| crystal | symmetry | system | theory | remark | result |
|---|---|---|---|---|---|
| CaSb | P63/mmc, hexagonal | neutral calcium on the antimony site, 32-site supercell, μ_Sb at the Sb-rich limit | WC | doubtful | formation energy 2.7 eV |
| M-carbon (C) | - | neutral monovacancy (site 3 of 4), calculated in a cell of 32 atoms | AM05 | - | net spin moment of the cell 1.944 μB; largest spin moment on one atom 0.378 μB |
| SrCu2B2O6 | I4/mcm, tetragonal | - | r2SCAN | not the ground state | largest spin moment on one atom 0.671 μB |
| (0 0 1) AgInBi surface | Immm, orthorhombic | d_slab = 11.7 Å | HSE06 | - | work function 4.2 eV |
| (1 1 0) PdCu2Al surface | F-43m, cubic | d_slab = 6.3 Å | vdW-DF-cx | - | work function 4.8 eV |
| (0 1 0) TiRuO3 surface | P21/m, monoclinic | d_slab = 11.0 Å | HSE06 | - | mean distance to the nearest neighbour 1.929 Å; distance between the film's outermost nuclei 9.739 Å; shortest distance between two atoms 1.829 Å |
| Ca3Pd2As4 | C2/m, monoclinic | - | HSE06 | doubtful: it includes the strain energy of another functional's geometry | formation energy -1.0 eV per atom |
| Y2Pt3Al | P63/mmc, hexagonal | - | r2SCAN | - | density of states within about 0.4 eV of the Fermi level 0.461 states/eV per atom |
| Mg2Pt3Al | Cmmm | (010) surface, 18.5 Å film | r2SCAN | - | density of states within about 0.2 eV of the Fermi level 0.309 states/eV per atom |
| Au2Cu2Sn3Bi | P3m1 | - | r2SCAN+rVV10 | - | density of states within about 0.4 eV of the Fermi level 0.397 states/eV per atom |
| Ru3Ir | P3m1 | Pt substituting for Ir (site 2 of 3), 11.1% Pt | LDA | doubtful: the k-mesh, or the interpolation on it, may be too coarse | density of states within about 0.4 eV of the Fermi level 0.847 states/eV per atom |
| Ga3Al2BAs6 | P3m1, trigonal | aluminum-site germanium (site 1 of 2), 1 in every 6 substituted | mBEEF | - | computed widest gap near the Fermi level 0.441 eV; computed gap between filled and empty levels 0.000 eV |